DFT results

With r2SCAN+rVV10//rev-vdW-DF2, we obtain for Al(CH₃)F₂ surface species on an Al₃Ta(110) slab with aluminum termination (remark: the same calculation in rev-vdW-DF2 missed its lab check on binding energies) a harmonic free energy of adsorption at 10 Pa (200 °C) of -1.06 eV, a harmonic free energy of adsorption at 10 Pa (300 °C) of -0.79 eV and a harmonic free energy of adsorption at 10 Pa (400 °C) of -0.53 eV.

Calculations on Ir(Me-amd)(CO)2 adsorbed on Ir(111) (Me-amd: N,N'-dimethylacetamidinate) with optB88-vdW//rev-vdW-DF2 (remark: the same calculation in rev-vdW-DF2 missed its lab check on binding energies) yield a harmonic free energy of adsorption at 10 Pa (200 °C) of -1.88 eV, a harmonic free energy of adsorption at 10 Pa (300 °C) of -1.57 eV and a harmonic free energy of adsorption at 10 Pa (400 °C) of -1.27 eV.

Calculations on AlH2(EtCp) adsorbed on Al/Ni-terminated NiAl(110) with rev-vdW-DF2 (remark: this method missed its lab check on binding energies; some starts fell apart, so it may be short-lived) yield a harmonic free energy of adsorption at 10 Pa (200 °C) of -0.93 eV, a harmonic free energy of adsorption at 10 Pa (300 °C) of -0.65 eV and a harmonic free energy of adsorption at 10 Pa (400 °C) of -0.39 eV.

Calculations on SiF₂ surface species on a CoSi₂(111) slab with silicon termination with RPBE//rev-vdW-DF2 (remark: the same calculation in rev-vdW-DF2 missed its lab check on binding energies) yield a harmonic free energy of adsorption at 10 Pa (200 °C) of -0.29 eV, a harmonic free energy of adsorption at 10 Pa (300 °C) of -0.04 eV and a harmonic free energy of adsorption at 10 Pa (400 °C) of 0.21 eV.

Calculations on SiI₃CH₂CHCH₂ adsorbed on Si-terminated IrSi(011) (axes b < a < c) with optB88-vdW//rev-vdW-DF2 (remark: the same calculation in rev-vdW-DF2 missed its lab check on binding energies) yield a harmonic free energy of adsorption at 10 Pa (200 °C) of 0.12 eV, a harmonic free energy of adsorption at 10 Pa (300 °C) of 0.45 eV and a harmonic free energy of adsorption at 10 Pa (400 °C) of 0.78 eV.

Calculations on CH3F adsorbed on Al/Rh-terminated RhAl(110) with rev-vdW-DF2 (remark: this method missed its lab check on binding energies) yield a harmonic free energy of adsorption at 10 Pa (200 °C) of 0.77 eV, a harmonic free energy of adsorption at 10 Pa (300 °C) of 0.97 eV and a harmonic free energy of adsorption at 10 Pa (400 °C) of 1.16 eV.

With r2SCAN+rVV10//rev-vdW-DF2, we obtain for cyclo[CH2CH2CH2CHCH] adsorbed on Si-terminated C49-TiSi2(021) (axes a < c < b) (remark: the same calculation in rev-vdW-DF2 missed its lab check on binding energies) a harmonic free energy of adsorption at 10 Pa (200 °C) of -0.08 eV, a harmonic free energy of adsorption at 10 Pa (300 °C) of 0.19 eV and a harmonic free energy of adsorption at 10 Pa (400 °C) of 0.47 eV.

With RPBE//rev-vdW-DF2, we obtain for atomic I adsorbate/IrAl(110) (mixed Al/Ir termination) (remark: the same calculation in rev-vdW-DF2 missed its lab check on binding energies) a harmonic free energy of adsorption at 10 Pa (200 °C) of -1.34 eV, a harmonic free energy of adsorption at 10 Pa (300 °C) of -1.14 eV and a harmonic free energy of adsorption at 10 Pa (400 °C) of -0.93 eV.

Calculations on Al(N(CH₃)₂)Cl₂ bound to the Al termination of γ-TiAl(110) with optB88-vdW//rev-vdW-DF2 (remark: the same calculation in rev-vdW-DF2 missed its lab check on binding energies) yield a harmonic free energy of adsorption at 10 Pa (200 °C) of -1.04 eV, a harmonic free energy of adsorption at 10 Pa (300 °C) of -0.75 eV and a harmonic free energy of adsorption at 10 Pa (400 °C) of -0.47 eV.

Calculations on SiI2(CH3)2 adsorbed on Cu(111) with optB88-vdW//rev-vdW-DF2 (remark: the same calculation in rev-vdW-DF2 missed its lab check on binding energies) yield a harmonic free energy of adsorption at 10 Pa (200 °C) of 0.44 eV, a harmonic free energy of adsorption at 10 Pa (300 °C) of 0.69 eV and a harmonic free energy of adsorption at 10 Pa (400 °C) of 0.95 eV.

With r2SCAN+rVV10//rev-vdW-DF2, we obtain for Si-terminated PtSi(011) with adsorbed cyclo[CH₂CH₂CH₂CH₂CH₂CH₂CHCH] (axes b < a < c) (remark: the same calculation in rev-vdW-DF2 missed its lab check on binding energies) a harmonic free energy of adsorption at 10 Pa (200 °C) of -0.78 eV, a harmonic free energy of adsorption at 10 Pa (300 °C) of -0.49 eV and a harmonic free energy of adsorption at 10 Pa (400 °C) of -0.20 eV.

Calculations on MoO₂Br_ads on molybdenum (110) with rev-vdW-DF2 (remark: this method missed its lab check on binding energies; some starts fell apart, so it may be short-lived) yield a harmonic free energy of adsorption at 10 Pa (200 °C) of -4.14 eV, a harmonic free energy of adsorption at 10 Pa (300 °C) of -3.84 eV and a harmonic free energy of adsorption at 10 Pa (400 °C) of -3.54 eV.